Calculated properties

Re on Ga's site in GaAl7N8 (space group Cm) (an ordered alloy) was studied in r²SCAN, where its Bader charge on Re for defect charge state q = +4 equals 2.40 e, its Bader charge on Re for defect charge state q = +3 equals 2.19 e, its Bader charge on Re for defect charge state q = +2 equals 1.95 e, its Bader charge on Re for defect charge state q = +1 equals 1.62 e, its Bader charge on Re for defect charge state q = 0 equals 1.23 e and its Bader charge on Re for defect charge state q = -1 equals 0.90 e.